DFT results

We ran rev-vdW-DF2 on the (001) surface of LiAlH4 (I41/a) (13.0 Å film) and found that its EA is 2.39 eV.

When the (11-20) surface of GaBNP (P3m1) (9.5 Å film) is calculated with HSE12s+SOC, the computed min. direct gap is 2.078 eV.

When neutral aluminum on the antimony site (Al_Sb) (next to 4 Ga) in Ga4AlSb5 (I-4) (30-atom cell, from the pure elements) is calculated with MACE-MPA-0 (machine-learned potential), the E_form is 1.07 eV.

When Ti4VIr3 (I4/mmm) is calculated with DFT-PBEsol, the wavenumber of the lowest-lying optical phonon at the Brillouin zone centre (negative if imaginary) is 128.3 cm⁻¹.

We ran DFT-HSE06 on an iridium-on-silicon substitution (Ir_Si) (site 1 of 2) in keatite (SiO2) (1 in 12) and found that its average distance from the dopant site to its 4 nearest neighbors is 1.896 Å.

When a neutral missing calcium atom (V_Ca) in Ca2H3Br (P-3m1) (54-atom cell) is calculated with DFT-HSE06 (remark: doubtful: the cell, or its vacuum, may be too small for this result), the largest displacement of a host atom is 1.141 Å.

When a (100)-oriented surface of MgPtGa3 (I4mm) (7.6 Å film) is calculated with DFT-r2SCAN, the work function Φ is 3.83 eV.

We ran r²SCAN+D3(BJ) on silver at a substitutional site (Ag_Mo) in Mo (1 in 32) and found that its DOS near E_F (about ±0.4 eV) is 0.614 states/eV per atom.

We ran MACE-MPA-0 (machine-learned potential) on Cs2IrClBr5 (I4mm) and found that its elastic constant C44 is 5.95 GPa, its Poisson's ratio from the Hill-averaged bulk and shear moduli is 0.281, its polycrystalline P-wave velocity is 1.976 km s⁻¹, its speed of sound (shear waves, polycrystal) is 1.091 km s⁻¹ and its θ_D^el is 108.8 K.

We ran MACE-MPA-0 (machine-learned potential) on Ti3Zn2Ga (Cmmm) and found that its G_VRH is 60.78 GPa, its aggregate Young's modulus Y (VRH) is 156.3 GPa, its Poisson's ratio from the Hill-averaged bulk and shear moduli is 0.286, its polycrystalline P-wave velocity is 5.768 km s⁻¹, its speed of sound (shear waves, polycrystal) is 3.157 km s⁻¹ and its θ_D^el is 419.3 K.

When HfTi2VO8 (Cm) is calculated with DFT-r2SCAN, the maximum spin magnetic moment on a single atom is 0.799 Bohr magnetons.

We ran SCAN on the (001) surface of RhGa4 (P-421c) (6.5 Å film) and found that its DOS near E_F (about ±0.2 eV) is 0.457 states/eV per atom.

When the (010) surface of Rb4Au2O (C2/m) (10.8 Å film) is calculated with DFT-PBEsol, the computed min. direct gap is 0.798 eV.

We ran DFT-HSE06 on CsLiS (P21/m) and found that its unit-cell parameter a is 5.229 Å, its lattice constant b is 5.249 Å, its unit-cell parameter c is 8.167 Å, its theoretical density is 2.689 g/cm^3, its mean nearest-neighbour distance is 2.626 Å and its average nearest-neighbor distance around S (CN = 2) is 2.212 Å.

We ran PET-MAD-S 1.6 (machine-learned potential) on a neutral missing iridium atom (V_Ir) (site 1 of 3) in Ca2Ir4Ga3Sn (P-4m2) (30-atom cell, from the pure elements) and found that its E_form is 0.76 eV.

When a (010)-oriented surface of Ag2Al (Cm) (7.3 Å film) is calculated with HISS (remark: doubtful), the DOS near E_F (about ±0.2 eV) is 0.235 states/eV per atom.

We ran r²SCAN+SOC on neutral tantalum on the niobium site (Ta_Nb) (site 3 of 4) in TaNb7P8 (Cmm2) (32-atom cell, from the pure elements) (remark: doubtful: it includes the strain energy of another functional's geometry) and found that its E_form is 0.17 eV.

When ScPtPdIn (F-43m) is calculated with r²SCAN+SOC (remark: doubtful: it includes the strain energy of another functional's geometry), the ΔE_f is -0.97 eV/atom.

We ran DFT (LDA) on a (110)-oriented surface of GaAlNP (Pmc2_1) (15.2 Å film) and found that its computed min. direct gap is 0.914 eV.

We ran DFT-HSE06 on Pt substituting for Zn in Zn2SiO4 (I-42d) (1 in 8) and found that its energy of substitution is 5.18 eV.

We ran HSE12 on a (100)-oriented surface of MgGa2GeN4 (I-42m) (9.2 Å film) and found that its VBM depth below vacuum is 6.84 eV.

When UCu2Ge2 (I4/mmm) is calculated with PBEsol+SOC, the DOS near E_F (about ±0.2 eV) is 1.348 states/eV per atom, the maximum spin magnetic moment on a single atom is 1.905 Bohr magnetons and the magnitude of the largest atomic orbital magnetic moment is 2.493 Bohr magnetons. Measurements on it find an ordered moment of 1.6 μB (ThCr2Si2 type, for U).

We ran DFT-PBEsol on a vanadium-on-gold substitution (next to 9 Au and 3 Sn) in ζ′-Au5Sn (1 in 20) and found that its DOS near E_F (about ±0.4 eV) is 0.398 states/eV per atom, its spin polarization near E_F is 17.28 %, its M_tot per cell is 2.825 Bohr magnetons and its maximum spin magnetic moment on a single atom is 2.394 Bohr magnetons.

When Pb substituting for Na (site 3 of 3) in Na3InCl6 (R3) (1 in 9) is calculated with DFT (LDA) (remark: doubtful: it includes the strain energy of another functional's geometry), the energy of substitution is 2.96 eV.

When Na substituting for Sc in NaCl-type ScS (1 in 16) is calculated with r²SCAN+rVV10, the energy of substitution is 0.47 eV.

When a hafnium-on-titanium substitution (Hf_Ti) (next to 2 Ir and 6 Ru) in Ti6Ru5Ir (Immm) (1 in 12) is calculated with optPBE-vdW, the DOS near E_F (about ±0.4 eV) is 0.581 states/eV per atom.

We ran DFT-HSE06 on GeSe2 (Fdd2) and found that its computed widest band gap in the vicinity of the Fermi level is 2.563 eV and its computed energy gap between occupied and unoccupied states is 2.563 eV. Experimentally, GeSe2 (amorphous) has an optical gap of 2.1 eV (298 K).

When a freestanding sheet of WMoVSe6 (Cm) (2 layers) is calculated with BEEF-vdW, the work function Φ is 5.42 eV.

When neutral hafnium on the scandium site (Hf_Sc) in Sc2HfB6 (P6/mmm) (27-atom cell, from the pure elements) is calculated with PET-MAD-S 1.6 (machine-learned potential), the E_form is -0.49 eV.

We ran vdW-DF2 on Ni substituting for Sn in A15 Nb3Sn (Pm-3n) (1 in 8) and found that its DOS near E_F (about ±0.4 eV) is 1.261 states/eV per atom.

We ran DFT-r2SCAN on a (100)-oriented surface of MoPt3 (I4/mmm) (7.7 Å film) and found that its E_surf is 2.43 J/m^2.

When a gallium-on-tantalum substitution (Ga_Ta) (site 2 of 2) in 4Hb-TaSe2 (1 in 12) is calculated with TM (remark: doubtful: it includes the strain energy of another functional's geometry), the energy of substitution is 3.13 eV.